PET-MAD, by classical dynamics gives AgY$_{2}$KS$_{4}$ (R3m) (element: Ag, temperature: 600, vacancies: 0) a log₁₀ of the silver tracer diffusion coefficient D* (or its upper limit) in the pristine crystal at 600 K, from MD with a universal interatomic potential of -4.77 cm²/s, a base-10 logarithm of the silver ionic conductivity (or its upper limit) in the pristine crystal at 600 K from molecular dynamics with a universal interatomic potential of -0.31 S/cm and an activation energy of silver self-diffusion in the pristine crystal from universal-potential molecular dynamics of 0.15 eV.
GGA-PBEsol gives PdLaAs (P6$_{3}$/mmc) an atomic volume of 21.6 Å3/atom.
GGA-PBE predicts that the Rh$_{4}$CaBa (100) surface (F$\bar{4}$3m) (alternative slab cut) has a surface energy σ of 1.17 J m⁻².
PBE predicts that Pt/Rh(111) under +0.5% strain at 180 °C and 100 Pa has a lowest swap energy with the first subsurface layer of 0.29 eV, a forward barrier of the O + H step of 0.78 eV, an activation energy for OH + H of 0.20 eV and a log₁₀(t$_{clean}$/s) of -3.25.
r2SCAN+rVV10 predicts that Re$_{3}$Se$_{4}$Br (P2$_{1}$/c) has a magnetic moment per atom of 0.00 Bohr magnetons per atom.
RPBE gives Pt/Ru(0001) under −2% strain at 25 °C and 1 Pa (remark: counted from water less hydrogen) an energy of adsorbed oxygen of 2.40 eV.
r²SCAN gives AuRhMg (P4/nmm) an atomic volume of 16.0 Å3/atom.
r²SCAN gives Al$_{2}$Cu$_{7}$Ca$_{3}$ (R$\bar{3}$m) an atomic volume of 16.5 Å3/atom.
r²SCAN gives NdIr2P2 (P4/nmm) a volumetric mass density of 11.83 g/cc and a N(E$_{F}$) of 0.30 per eV per atom.
r²SCAN predicts that U$_{2}$SiSb (C2/m) (remark: the magnetic order is undecided) has a min(E$_{non}$-FM) − E$_{FM}$ of -29 meV per magnetic atom.
the study of a defect (r2SCAN+rVV10, against HSE06's band edges, with one trapped carrier's self-interaction removed) gives Na$_{Mg}$ in ZnMgSe$_{2}$ (Pna2$_{1}$) an E$_{form}$ (mid-gap Fermi level, growth conditions favoring the defect) of 0.29 eV.
r²SCAN predicts that the GaMg (100) surface (I4$_{1}$/a) (alternative slab cut) has a surface energy σ of 0.68 J m⁻².
r2SCAN+rVV10 gives Heusler GaVRu$_{2}$ a formation energy per atom of -0.56 eV/atom.
GGA-PBE predicts that BaMgGe (P4/nmm) has a formation energy per atom of -0.55 eV/atom.
GGA-PBE predicts that the (011) surface of NbPS (Immm) has an E$_{vac}$ − E$_{F}$ of 5.21 eV.
HSE gives CaNaAs (Pnma) a calculated band-gap energy of 1.85 eV.